Calculated properties

Q: What does HSE06 give for the (100) face of intermetallic MnPd₂Ga (No. 139) (5.9 Å film) (remark: doubtful: it includes the strain energy of another functional's geometry)?
A: The surface formation energy is 1.30 J/m2.

Task: estimate the MACE-MPA-0 (machine-learned potential) result for the (110) face of intermetallic Ag₂Cu₇ (No. 71) (8.4 Å film).
Answer: surface formation energy 1.03 J/m2

Task: estimate the HSE03 result for the (010) face of lanthanum gold sulfide LaAuS₂ (No. 12) (4.6 Å film) (remark: doubtful: it includes the strain energy of another functional's geometry).
Answer: surface formation energy 0.39 J/m2

Task: estimate the HSE06 result for the (11-20) surface of In3GaPSb3 (R3m) (11.1 Å film) (remark: doubtful: it includes the strain energy of another functional's geometry).
Answer: surface formation energy 0.42 J/m2

Task: estimate the OFR2 result for the (001) face of magnesium nickel arsenide MgNi₄As₂ (No. 136) (9.1 Å film) (remark: doubtful: it includes the strain energy of another functional's geometry).
Answer: surface formation energy 1.53 J/m2

Task: estimate the r2SCAN+D3(BJ)+SOC result for the (112̄0) face of InAlPSb (No. 156) (6.3 Å film) (remark: doubtful: it includes the strain energy of another functional's geometry).
Answer: surface formation energy 0.64 J/m2

Q: What does r2SCAN give for the (110) face of intermetallic Ag₄Zn₅Al (No. 123) (5.9 Å film)?
A: The surface formation energy is 1.05 J/m2.

Task: estimate the PBEsol result for the (112̄0) face of Ca₄N₂BrI (No. 166) (3.7 Å film).
Answer: surface formation energy 0.52 J/m2

Q: What does HSE03 give for the (11-20) surface of Co3Ni (R-3m) (7.3 Å film) (remark: doubtful: it includes the strain energy of another functional's geometry)?
A: The surface formation energy is 1.92 J/m2.

Task: estimate the r2SCAN+SOC result for the (101) face of intermetallic Ru₄RhAl₅ (No. 83) (10.8 Å film) (remark: doubtful: it includes the strain energy of another functional's geometry).
Answer: surface formation energy 2.79 J/m2

Q: What does r2SCAN+SOC give for the (0001) face of strontium rhodium nitride Sr₃RhN₃ (No. 176) (13.1 Å film)?
A: The surface formation energy is 0.76 J/m2.

Q: What does PBEsol give for the (100) surface of TiVO4 (Pmma) (5.7 Å film)?
A: The surface formation energy is 0.59 J/m2.

Task: estimate the r2SCAN result for the (101) face of Tl₂MnCl₂Br₄ (No. 139) (5.7 Å film).
Answer: surface formation energy 0.08 J/m2

Q: What does PBEsol give for the (101) surface of MoCo3Al2 (P4/mmm) (5.2 Å film)?
A: The surface formation energy is 3.04 J/m2.

Task: estimate the r2SCAN+SOC result for the (100) surface of BaPtIn3 (P4/nmm) (7.2 Å film) (remark: doubtful: it includes the strain energy of another functional's geometry).
Answer: surface formation energy 0.75 J/m2

Task: estimate the PBEsol result for the (112̄0) face of titanium tungsten aluminum carbide Ti₃WAl₂C₂ (No. 156) (4.5 Å film).
Answer: surface formation energy 2.79 J/m2

Q: What does vdW-DF3-opt1 give for the (112̄0) face of CdZn₃Se₂Te₂ (No. 160) (10.5 Å film) (remark: doubtful: it includes the strain energy of another functional's geometry)?
A: The surface formation energy is 0.40 J/m2.

Task: estimate the HSEsol result for the (10-10) surface of Sc4Rh2NiGa (R-3m) (6.5 Å film) (remark: doubtful: it includes the strain energy of another functional's geometry).
Answer: surface formation energy 1.73 J/m2

Q: What does r2SCAN+rVV10 give for the (101̄0) face of intermetallic Y₃NiIn₂Ga₃ (No. 189) (6.1 Å film)?
A: The surface formation energy is 1.19 J/m2.

Task: estimate the LDA result for the (112̄0) face of zirconium selenide Zr₂Se (No. 194) (6.9 Å film) (remark: doubtful: it includes the strain energy of another functional's geometry).
Answer: surface formation energy 1.77 J/m2

Task: estimate the BEEF-vdW result for the (010) face of CuBSSe (No. 9) (10.8 Å film) (remark: doubtful: it includes the strain energy of another functional's geometry).
Answer: surface formation energy 0.26 J/m2

Q: What does SevenNet-0 (machine-learned potential) give for the (110) face of dicobalt carbide (No. 58) (9.1 Å film)?
A: The surface formation energy is 1.56 J/m2.

Q: What does r2SCAN give for the (110) surface of Mg4Pd5Au (P4/mmm) (6.8 Å film)?
A: The surface formation energy is 1.17 J/m2.

Task: estimate the SOGGA result for the (100) face of intermetallic YRh₂Zn₄ (No. 136) (14.7 Å film) (remark: doubtful: it includes the strain energy of another functional's geometry).
Answer: surface formation energy 1.84 J/m2

Task: estimate the PBEsol result for the (110) face of L21 Rh₂NiSn (6.5 Å film).
Answer: surface formation energy 1.71 J/m2

Task: estimate the HSE06 result for the (001) surface of LaYGe3 (Cmcm) (4.0 Å film) (remark: doubtful: it includes the strain energy of another functional's geometry).
Answer: surface formation energy 0.96 J/m2

Q: What does PET-MAD-S 1.6 (machine-learned potential) give for the (010) face of scandium indium gallium nitride Sc₃InGaN₅ (No. 44) (6.8 Å film)?
A: The surface formation energy is 1.20 J/m2.

Q: What does PBEsol give for the (100) face of scandium sesquitelluride (No. 70) (6.1 Å film)?
A: The surface formation energy is 0.72 J/m2.

Q: What does rMS-RPBEl give for the (010) face of intermetallic W₂Ga₂Al₇ (No. 12) (12.2 Å film) (remark: doubtful: it includes the strain energy of another functional's geometry)?
A: The surface formation energy is 1.37 J/m2.

Q: What does MACE-MPA-0 (machine-learned potential) give for the (001) face of intermetallic FePt₂ (No. 139) (5.7 Å film)?
A: The surface formation energy is 1.44 J/m2.

Task: estimate the r2SCAN result for the (110) face of intermetallic MgV₂Ir₃ (No. 123) (9.9 Å film).
Answer: surface formation energy 2.50 J/m2

Task: estimate the LDA result for the (010) face of Pb₃SSe₂ (No. 15) (19.2 Å film) (remark: doubtful: it includes the strain energy of another functional's geometry).
Answer: surface formation energy 0.54 J/m2